Computed values

We ran GGA-PBEsol on Cu7Cd (Fm-3m) and found that its density of states within about 0.2 eV of the Fermi energy is 0.311 states/eV per atom.